Formula	Symmetry	System	Theory	Remark	Result	measured
La2Sb(001) surface	Pnma	thickness t = 10.5 Å	DFT-r2SCAN	-	mean distance to the nearest neighbour 3.268 Å; distance between the film's outermost nuclei 9.236 Å; shortest distance between two atoms 3.164 Å	-
NbW2Mo4(100) surface	I4mm	thickness t = 7.9 Å	DFT-HSE06	-	work function 3.9 eV	-
MgY2S4	Cmc21	neutral vacant Mg site (Va_{Mg}), 28 atoms per supercell	DFT-HSE06	-	computed widest gap near the Fermi level 2.020 eV; computed gap between filled and empty levels 0.000 eV	undoped MgY2S4 (monoclinic): band gap 2.38 eV
Ru2AlSi	P4/mmm	(110) surface, 6.2 Å film	PBEsol+DMFT	-	largest lasting moment of a d shell in the paramagnet 0.109 μB; largest instantaneous moment of a d shell 1.441 μB; mass enhancement of the quasiparticles 1.157	-
SrPdAgSi2	I-4m2	-	DFT-PBEsol	without LO-TO splitting	highest zone-center phonon frequency 361 cm⁻¹	-
LuBiO4	C2/c	-	DFT-HSE06	-	formation energy -2.0 eV per atom	-
AgBC4N4	P-43m	-	DFT-r2SCAN	-	shear modulus (Hill average) 2.58 GPa; Young's modulus (Hill average) 7.56 GPa; elastic constant C11 38.19 GPa; elastic constant C12 35.86 GPa; elastic constant C44 4.35 GPa; Poisson's ratio (Hill average) 0.466	-
RhPt5Pd4	P4/mmm	-	DFT-r2SCAN	-	computed band gap 0.0 eV	-
Mg3S2Se	Cc	neutral S vacancy (site 2 of 2), 48-atom cell	DD-RSH-CAM	-	computed widest gap near the Fermi level 3.610 eV; computed gap between filled and empty levels 3.610 eV	-
ordered Cd0.8Zn0.2Se0.2Te0.8	I-4m2	neutral Te-on-Cd antisite (Te_{Cd}) (next to 2 Se and 2 Te), 30 atoms per supercell	MS-B86bl	-	net spin moment of the cell 2 μB; largest spin moment on one atom 0.577 μB	-
Ca3Pd2Ag	P4/mmm	(110) surface, 5.0 Å film	DFT-PBEsol	-	surface energy 0.7 J/m²	-
MgY2Se3	I4/mmm	(100) surface, 7.9 Å film	DFT-PBEsol	-	computed band gap 0.0 eV	-